Simulation summary

crystal  symmetry  system  method  remark  result  experiment
CuAu-ordered In0.5Ga0.5Sb  -  -  r²SCAN  doubtful: it includes the strain energy of another functional's geometry  alloy formation enthalpy from the F-43m parent compounds InSb and GaSb 18.45 meV/atom  -
WTeMo2O12  P4  -  r²SCAN  doubtful  hole conductivity effective mass (directional harmonic mean) 1.842 m_e  -
Lu2AlGaO6  R3  -  PBEsol  -  ρ 8.542 g cm⁻³; mean nearest-neighbor separation 1.959 Å; a 5.250 Å; c lattice constant 13.26 Å; mean Al–neighbor distance (6 nearest neighbors) 1.920 Å; mean Ga–neighbor distance (6 nearest neighbors) 1.996 Å  -
SrHgPBr  Pmm2  Sb substituting for P, 1 in 8  PBE  -  a 4.584 Å; lattice parameter b 6.148 Å; c lattice constant 4.587 Å; mean distance between the dopant and its 2 nearest neighbours 2.724 Å; volume change per atom 1.219 %  -
SrBiS2F  P4/nmm  2D sheet, 2 layers  rev-vdW-DF2  -  cleaving energy 0.57 J/m2  -
Sc2GaN3  Cmc21  (100) surface, 10.7 Å film  PBEsol  -  E_surf 1.58 J/m2  -
HfNbSe4  -  2D sheet  MS2  -  work function Φ 5.12 eV  -
ordered Ge0.375Si0.625  P3m1  neutral native germanium interstitial (Ge(i)), 32-atom cell, Ge-rich  PBEsol  doubtful  defect formation enthalpy ΔHf 2.60 eV  -
silver chromium disulfide  R3m  (11-20) face, 7.1 Å film  PBE  -  conduction band minimum below the vacuum level 4.87 eV  -
In3AlGaAs5  Cm  (010) face, 4.2 Å film  PBE0@PBE  -  calculated electronic band gap 2.89 eV  -
orthorhombic tridymite (silica)  C2221  -  SevenNet-0+D3(BJ) (machine-learned potential)  -  heat of formation -2.85 eV/atom  SiO2 (alpha, P3121): formation enthalpy = -910.94 kJ/mol (298 K)
Ru2B3  P63/mmc  neutral ruthenium monovacancy (V(Ru)), 40-atom cell, B-rich  r²SCAN  -  defect formation enthalpy ΔHf 3.06 eV  -
boron arsenide  P63/mmc  2D sheet, 1 layer  rev-vdW-DF2  -  ionization potential 5.06 eV  -
AlCu  R-3m  -  PBEsol  -  a 2.756 Å; c lattice constant 12.23 Å; ρ 5.607 g cm⁻³; mean nearest-neighbor separation 2.586 Å; minimum distance between any two atoms 2.586 Å  AlCu (η, C2/m): density = 5.31 g/cm³
NbWSe4  Cm  sheet, 1 layer  r²SCAN  -  work function Φ 5.47 eV  -
HfZrSnSe6  P3m1  antimony-for-selenium substitution (Sb(Se)) (site 1 of 6), 1 in 24  PBE+D3(BJ)  -  a 3.751 Å; c lattice constant 18.40 Å; mean distance between the dopant and its 3 nearest neighbours 2.945 Å; volume change per atom 0.581 %  -